DFT results

Crystal	Symmetry	System	Method	Remark	Result
low-cristobalite SiO₂ (101) facet terminated by single silanols at 4.9/nm²	-	surface O atom (bonded to H and Si, and to W of the adsorbate; donating an H bond to O; 0.2 Å below the adsorbate-free surface's top heavy atom) beside the adsorbed product of the step O-WCl4* + NH3 → O-WCl3(NH2)* + HCl (earlier: WCl5 binds at O-H and loses Cl as HCl), 0.61 nm⁻² coverage	r²SCAN ΔSCF on r²SCAN+rVV10 geometries	its lab check passed, but had no case like this; the product may have lower forms	O 1s binding energy (referenced to the vacuum level of the adsorbate-free surface, calibrated to one measured line) 538.91 eV; ΔBE(O 1s) vs. the substrate peak 0.94 eV; ΔBE_initial(O 1s) vs. substrate peak 0.89 eV; ΔBE_final(O 1s) vs. substrate peak 0.05 eV
reaction RhCp(CO)2* → Rh(cyclo[CCHCHCHCH])(CO)2* + H* on Rh(211) precovered with 1.7 (Cp) per nm²	-	cell cross-section 1.78 nm^2	harmonic transition-state theory on optB88-vdW//rev-vdW-DF2	the same calculation in rev-vdW-DF2 missed its lab check on clean surfaces' barriers; the layer rearranges into a higher form than its reference, and a lower one may exist; the search may have missed a lower arrangement of the layer; the barrier may be too low, as DFT didn't follow the whole path; DFT didn't follow the whole path; the saddle is mainly another motion than the bond's breaking; may be too fast, as any rise to the separated fragments isn't counted	log10(reaction probability per collision from the gas) at 300 °C, site blocking by the layer ignored 0.0
Mg(NiPr₂) + Cl channel of gas-phase MgCl(NiPr₂) dissociation	-	-	B2GP-PLYP-D3(BJ)//ωB97X-D3(BJ)	not checked against measurements	bond dissociation energy at 0 K 4.90 eV
C_O-H complex near the a-Al₂O₃/a-InGaZnO₄ interface	-	d_int = 0.1 Å (in a-InGaZnO₄, from interface #2)	DFT-r2SCAN	one site in one model; one charge is only metastable; the defect moves or rebonds away from this site; an unsure charge correction; its depth differs with its charge; the same calculation in HSE06 missed its lab check	Et − Ev (+3/+2), a-InGaZnO₄ 2.85 eV
amorphous Si₄₀C₄₄H₆₀ (SiC:H, [H] = 42 at.%)	-	reaction Si-C + H2S → Si-SH + H-C of one molecule with one Si-C bond, at one 1.89 Å bond picked for a low product, with the attacked Si bonded to 4 C, and the leaving C to 1 H and 3 Si at angles of 84°, 113° and 116° to the bond, in the product	r²SCAN+rVV10	the glass is a bond-switching model	distance between the attacked Si and the leaving C 3.45 Å; Si–S distance (attacked atom to the molecule's S) 2.18 Å; S(molecule)–H(transferred) distance 2.61 Å; distance between the leaving C and the transferred H 1.09 Å
amorphous ternary oxide containing gallium and zinc in a mole ratio of 5 to 1	-	Ga atom (bonded to 4 O; 3.44 Å from the defect) at interstitial H (charge -1; as a hydroxyl; nearest metals Zn at 2.2 Å, Ga at 2.6 Å, Ga at 2.7 Å, Ga at 2.8 Å and Ga at 2.9 Å)	DFT-r2SCAN	such values missed their lab check; a learned potential made the glass; metals trap two of the electrons; includes a lasting rearrangement of the glass	⁷¹Ga quadrupole coupling constant (C_Q) 19.8 MHz; electric field gradient asymmetry parameter 0.60
Mo2C	Pbcn	Li migration by the interstitial mechanism, axes a < c < b	DFT-r2SCAN	-	q_Bader(Li) at the transition state 0.77 e; transition-state lithium magnetic moment 0 μ_B; relaxation volume at the saddle point 8.8 Å³; nearest lithium-carbon distance at the transition state 1.95 Å; nearest lithium-molybdenum distance at the transition state 2.12 Å
SiCl₂CH₃* → SiClCH₃* + Cl* on the Si-terminated Mo₅Si₃(110) surface	-	-	harmonic transition-state theory on RPBE//rev-vdW-DF2	-	log10(kf/s⁻¹) at 200 °C 11.2; log10(kf/s⁻¹) at 300 °C 11.5; log10(kf/s⁻¹) at 400 °C 11.7; log10(k_rev/s⁻¹) at 300 °C, per site at unit coverages 4.5